DFT results

According to MACE-MPA-0 (machine-learned potential), TaW (Cmme) has a volume of 17 Å³/atom.

At the HSE06@PBE level, a 2D sheet of Bi₄SeTe₅ shows a calculated smallest direct gap of 1.721 eV.

According to MACE-MPA-0 (machine-learned potential), BiP₄TaO₁₀ (Pc) has an energy of formation of -1.9 eV/atom.

According to HSE06@PBE, K₅AgSe₃ (P6̄2m) has a calculated smallest direct gap of 1.977 eV.

According to DFT-LDA, MgSnP₂ (I4̄2d) has a hole mass (harmonic mean over directions) of 0.214 m_e.

At the MS2 level, Cs₃LaBr₆ (Fm3̄m) (on the lattice of Cs3YBr6) (remark: doubtful) shows a hole mass (harmonic mean over directions) of 2.509 m_e.

According to DFT (PBEsol), MoRuPt4Si6 (Pm) has a volume of 14 Å³/atom.

According to HSE06@PBE, Si₂GeO₆ (C2) (+0.75% biaxial strain in the (001) plane) has a calculated smallest direct gap of 6.629 eV.

At the DFT-LDA level, HfSiC2 (P63mc) shows a calculated band gap of 1.0 eV.

At the MACE-MPA-0 (machine-learned potential) level, AgZn₂Sn (F4̄3m) shows a volume of 20 Å³/atom.

At the CHGNet 0.3.0 (machine-learned potential) level, CuAgCr₂Ti₂S₈ (Imm2) (+1% uniaxial strain along [100]) shows an energy relative to the unstrained cell of 0.389 meV/atom and a uniaxial stress, positive in tension of 0.716 GPa.

At the r2SCAN meta-GGA level, Co₄GeSi (P6̄m2) (on the lattice of Pd4GeSi) shows a density of states within about 0.2 eV of the Fermi level of 1.005 states/eV per atom, a spin polarisation near the Fermi level of -62.37 % and a largest spin moment on one atom of 2.023 μB.

According to HSE06@PBE, AlB₃N₄ (Pmm2) (at 1 GPa) has a calculated smallest direct gap of 4.163 eV.

According to DFT (PBE), quartz-type GeO₂ has a density of 4.031 g/cm³, a lattice constant a of 5.089 Å, a lattice constant c of 5.766 Å and a shortest distance from Ge to another atom of 1.766 Å. Experiment gives GeO2 (P3121) a density of 4.228 g/cm³ (α-quartz type, 298 K) and a = 4.982, c = 5.659 Å (hexagonal).

At the DFT (PBE) level, MgS (F-43m) shows a bulk modulus of 56 GPa. When MgS (Fm-3m) is measured, the bulk modulus is 78.9 GPa.

According to DFT (PBEsol), In2PAs (P3m1) has a bulk modulus of 60 GPa.

At the PET-OMat-S (machine-learned potential) level, Ta₃Nb₃C₂N₄ (Pm) shows a volume of 12 Å³/atom.

According to SevenNet-l3i5 (machine-learned potential), LiBiO3 (R3c) has a volume of 12 Å³/atom.

At the PET-OMat-S (machine-learned potential) level, Ga2Al2N3P (P3m1) shows an energy of formation of -0.7 eV/atom.

At the DFT (PBEsol) level, Zr2Cr2WRe (C2/m) shows a volume of 16 Å³/atom.

According to WC+SOC, KRbH2 (P4/mmm) has a hole mass (harmonic mean over directions) of 0.444 m_e.

According to r2SCAN+D3(BJ), Mo3ReS8 (Pmm2) (+1.6% biaxial strain in the (010) plane) has a volume of 18 Å³/atom.

According to PBE+U, Tl4MnFe3O8 (C2/m) has a volume of 15 Å³/atom.

At the r2SCAN meta-GGA level, BaSrTi2O6 (P4/mmm) (-1.2% uniaxial strain along [100]) shows an energy relative to the unstrained cell of 1.713 meV/atom and a uniaxial stress, positive in tension of -3.724 GPa.